We ran transition-state theory on r²SCAN+rVV10 on the reaction MoCl5 → MoCl4* + Cl* at a full inhibitor layer of (dimethylamino)trimethylsilane (bound by SiMe3(NMe2) → SiC3H9* + C2H6N*; 1.2 per nm²), less one molecule per cell, on (110) face of tungsten with a half monolayer of atomic oxygen adsorbed in threefold hollow positions (2×1 periodicity) (1.70 nm² cell, gas at 10 Pa) (remark: not checked against measurements; from a constrained structure, not a true saddle; other bonds change too; the product can fall back, so it assumes a further step that takes 1 s; with estimated vibrations) and found that its log₁₀ of the net reaction rate per surface site (s⁻¹) at 250 °C, side reactions ignored is 3.7, its log₁₀ of the net reaction rate per surface site (s⁻¹) at 400 °C, side reactions ignored is 3.0 and its log₁₀ of the net reaction rate per surface site (s⁻¹) at 550 °C, side reactions ignored is 2.5.
When the reaction SiMe2(nOct)(NMe2) → C12H28NSi* + H* (by C-H scission, with the H going to the surface's N; SiMe2(nOct)(NMe2) = (dimethylamino)dimethyl(octyl)silane) on clean TiN(100) surface (1.78 nm² cell, gas at 10 Pa) is calculated with transition-state theory on optB88-vdW//r²SCAN+rVV10 (remark: r2SCAN+rVV10 missed its lab check on sticking probabilities; crowded by its periodic images; the product can fall back, so it assumes a further step that takes 1 s; with estimated vibrations), the log₁₀ of the net reaction rate per surface site (s⁻¹) at 150 °C, side reactions ignored is -11.7, the log₁₀ of the net reaction rate per surface site (s⁻¹) at 250 °C, side reactions ignored is -9.4, the log₁₀ of the net reaction rate per surface site (s⁻¹) at 350 °C, side reactions ignored is -9.9 and the log₁₀ of the net reaction rate per surface site (s⁻¹) at 450 °C, side reactions ignored is -10.8.
We ran r²SCAN+rVV10 on the reaction O-H* + Cu(hfac)2 → O-Cu(hfac)* + Hhfac (Cu(hfac)2 = bis(hexafluoroacetylacetonato)copper) at a full inhibitor layer of (dimethylamino)trimethylsilane (bound by SiMe3(NMe2) + H* → SiC3H9* + C2H7N; 2.8 per nm²), less one molecule per cell, on amorphous SiO2 with 4.1×10¹⁴ OH/cm² (1.45 nm² cell) (remark: an unconfirmed saddle; one patch of a glass that a learned potential made; the slab has a lower form) and found that its transition-state H-O distance of the reacting pairs, shorter of the two is 1.06 Å, its reacting H-O distance at the transition state (longer of two) is 1.49 Å, its smallest of 3 reacting Cu–O interatomic distances at the saddle point is 1.86 Å and its reacting copper–oxygen distance at the transition state, longest of 3 is 2.36 Å.
When Mo(CO)6 adsorbed on a full inhibitor layer of butyltrihydroxysilane (bound by Si(nBu)(OH)3 + OH* → SiC4H11O3* + H2O; 3.6 per nm²) on amorphous Al2O3 with 7.2×10¹⁴ OH/cm² (1.11 nm² cell) is calculated with HSE06-D3(BJ)//r²SCAN+rVV10 (remark: not checked against measurements; one patch of a glass that a learned potential made; the reference layer relaxed to a lower form; the slab has a lower form), the adsorption energy of the intact molecule, negative when bound is -0.55 eV.